Simulation summary

gaseous TaMeCl⁺, triplet, cation of: chloro(methyl)tantalum | ωB97M-V//ωB97X-D3(BJ) (remark: the singlet is spin-contaminated, so the true gap is probably about twice this) | relative electronic energy of the singlet (triplet = 0) 0.12 eV
gaseous MoMe3⁺, triplet, cation of: trimethylmolybdenum | PBE0-D3(BJ)//ωB97X-D3(BJ) (remark: the singlet is spin-contaminated, so the true gap is probably about twice this) | relative electronic energy of the singlet (triplet = 0) 0.26 eV
gaseous WCl3Br, name: bromotrichlorotungsten | ωB97M-V//ωB97X-D3(BJ) (remark: the singlet is spin-contaminated, so the true gap is probably about twice this) | relative electronic energy of the singlet (triplet = 0) 0.31 eV
gaseous MoCp2, name: bis(cyclopentadienyl)molybdenum | B2GP-PLYP-D3(BJ)//ωB97X-D3(BJ) (remark: the singlet is spin-contaminated, so the true gap is probably about twice this) | relative electronic energy of the singlet (triplet = 0) 0.22 eV
gaseous Ni(OAc)⁻, triplet, anion of: (acetato)nickel | PBE0-D3(BJ)//ωB97X-D3(BJ) (remark: the singlet is spin-contaminated, so the true gap is probably about twice this; a ground state's spin is unsure) | relative electronic energy of the singlet (triplet = 0) 0.12 eV
gaseous NiCp2, name: bis(cyclopentadienyl)nickel | ωB97M-V//ωB97X-D3(BJ) (remark: the singlet is spin-contaminated, so the true gap is probably about twice this) | relative electronic energy of the singlet (triplet = 0) 0.45 eV
gaseous PdOBr⁺, triplet, cation of: bromooxopalladium | ωB97M-V//ωB97X-D3(BJ) (remark: the singlet is spin-contaminated, so the true gap may differ much; a ground state's spin is unsure; spin-contaminated) | relative electronic energy of the singlet (triplet = 0) 0.33 eV
gaseous PbF⁻, triplet, anion of: lead monofluoride | ωB97M-V//ωB97X-D3(BJ) (remark: the singlet is spin-contaminated, so the true gap is probably about twice this) | relative electronic energy of the singlet (triplet = 0) 0.18 eV
gaseous Zr(OiPr)⁻, triplet, anion of: isopropoxozirconium | ωB97M-V//ωB97X-D3(BJ) (remark: the singlet is spin-contaminated, so the true gap is probably about twice this) | relative electronic energy of the singlet (triplet = 0) 0.31 eV
gaseous ReBr4⁺, triplet, cation of: rhenium tetrabromide | r2SCAN-D4//ωB97X-D3(BJ) (remark: the singlet is spin-contaminated, so the true gap is probably about twice this) | relative electronic energy of the singlet (triplet = 0) 0.30 eV
gaseous Mo(EtCp)H2⁺, triplet, rearranged, cation of: (ethylcyclopentadienyl)dihydridomolybdenum | r2SCAN-D4//ωB97X-D3(BJ) | relative electronic energy of the singlet (triplet = 0) 0.25 eV | quintet–triplet electronic energy gap (E_Q − E_T) 0.28 eV
gaseous Bi(OtBu), name: (tert-butoxo)bismuth | PBE0-D3(BJ)//ωB97X-D3(BJ) (remark: the singlet is spin-contaminated, so the true gap is probably about twice this) | relative electronic energy of the singlet (triplet = 0) 0.29 eV
gaseous MoBr5⁻, triplet, anion of: molybdenum pentabromide | B2GP-PLYP-D3(BJ)//ωB97X-D3(BJ) (remark: the singlet is spin-contaminated, so the true gap is probably about twice this) | relative electronic energy of the singlet (triplet = 0) 0.36 eV
gaseous WO, name: tungsten monoxide | B2GP-PLYP-D3(BJ)//ωB97X-D3(BJ) (remark: the singlet is spin-contaminated, so the true gap is probably about twice this; a ground state's spin is unsure) | relative electronic energy of the singlet (triplet = 0) 0.27 eV
gaseous Se(CF3)⁺, triplet, cation of: (trifluoromethyl)selenium | r2SCAN-D4//ωB97X-D3(BJ) (remark: the singlet is spin-contaminated, so the true gap is probably about twice this) | relative electronic energy of the singlet (triplet = 0) 0.38 eV
gaseous TiCp2Me⁻, triplet, anion of: bis(cyclopentadienyl)(methyl)titanium | r2SCAN-D4//ωB97X-D3(BJ) (remark: the singlet is spin-contaminated, so the true gap may differ much) | relative electronic energy of the singlet (triplet = 0) 0.14 eV
gaseous RhI2⁻, triplet, anion of: rhodium diiodide | ωB97M-V//ωB97X-D3(BJ) (remark: the singlet is spin-contaminated, so the true gap is probably about twice this) | relative electronic energy of the singlet (triplet = 0) 0.39 eV
gaseous Ti(OMe)2, name: dimethoxotitanium | r2SCAN-D4//ωB97X-D3(BJ) (remark: the singlet is spin-contaminated, so the true gap is probably about twice this) | relative electronic energy of the singlet (triplet = 0) 0.42 eV
gaseous Zn(NEtMe)⁺, triplet, cation of: (ethylmethylamido)zinc | r2SCAN-D4//ωB97X-D3(BJ) (remark: the singlet is spin-contaminated, so the true gap is probably about twice this; the ion is at best metastable) | relative electronic energy of the singlet (triplet = 0) 0.11 eV
gaseous TiHF, name: fluorohydridotitanium | ωB97M-V//ωB97X-D3(BJ) (remark: the singlet is spin-contaminated, so the true gap is probably about twice this) | relative electronic energy of the singlet (triplet = 0) 0.36 eV
gaseous Mo(NtBu), name: (tert-butylimido)molybdenum | B2GP-PLYP-D3(BJ)//ωB97X-D3(BJ) (remark: the singlet is spin-contaminated, so the true gap is probably about twice this; a ground state's spin is unsure; spin-contaminated) | relative electronic energy of the singlet (triplet = 0) 0.09 eV
gaseous TeS, name: tellurium monosulfide | PBE0-D3(BJ)//ωB97X-D3(BJ) (remark: the singlet is spin-contaminated, so the true gap is probably about twice this) | relative electronic energy of the singlet (triplet = 0) 0.22 eV
gaseous As(SH), name: (sulfanyl)arsenic | B2GP-PLYP-D3(BJ)//ωB97X-D3(BJ) (remark: the singlet is spin-contaminated, so the true gap is probably about twice this) | relative electronic energy of the singlet (triplet = 0) 0.22 eV
gaseous ZrCp⁺, triplet, cation of: (cyclopentadienyl)zirconium | PBE0-D3(BJ)//ωB97X-D3(BJ) (remark: the singlet is spin-contaminated, so the true gap is probably about twice this) | relative electronic energy of the singlet (triplet = 0) 0.16 eV
gaseous OsF6, name: osmium hexafluoride | r2SCAN-D4//ωB97X-D3(BJ) (remark: the singlet is spin-contaminated, so the true gap is probably about twice this) | relative electronic energy of the singlet (triplet = 0) 0.30 eV
gaseous WO(OMe)⁻, triplet, anion of: methoxooxotungsten | B2GP-PLYP-D3(BJ)//ωB97X-D3(BJ) (remark: the singlet is spin-contaminated, so the true gap is probably about twice this; a ground state's spin is unsure) | relative electronic energy of the singlet (triplet = 0) 0.27 eV
gaseous CrO2(OH)⁻, triplet, anion of: hydroxodioxochromium | B2GP-PLYP-D3(BJ)//ωB97X-D3(BJ) (remark: the singlet is spin-contaminated, so the true gap may differ much) | relative electronic energy of the singlet (triplet = 0) 0.26 eV
gaseous CH3OO⁺, triplet, cation of: methylperoxyl radical | r2SCAN-D4//ωB97X-D3(BJ) (remark: the singlet is spin-contaminated, so the true gap may differ much; the ion is at best metastable) | relative electronic energy of the singlet (triplet = 0) 0.25 eV
gaseous Mo(EtCp)2, name: bis(ethylcyclopentadienyl)molybdenum | ωB97M-V//ωB97X-D3(BJ) (remark: the singlet is spin-contaminated, so the true gap is probably about twice this) | relative electronic energy of the singlet (triplet = 0) 0.26 eV
gaseous RhCp(CNMe), name: (cyclopentadienyl)(methyl isocyanide)rhodium | r2SCAN-D4//ωB97X-D3(BJ) (remark: the singlet is spin-contaminated, so the true gap may differ much; a ground state's spin is unsure) | relative electronic energy of the singlet (triplet = 0) 0.08 eV
gaseous WCp2H⁺, triplet, cation of: bis(cyclopentadienyl)hydridotungsten | r2SCAN-D4//ωB97X-D3(BJ) (remark: the singlet is spin-contaminated, so the true gap is probably about twice this) | relative electronic energy of the singlet (triplet = 0) 0.22 eV
gaseous Si(NsBu2)⁻, triplet, anion of: (di-sec-butylamido)silicon | PBE0-D3(BJ)//ωB97X-D3(BJ) (remark: the singlet is spin-contaminated, so the true gap may differ much; a ground state's spin is unsure) | relative electronic energy of the singlet (triplet = 0) 0.10 eV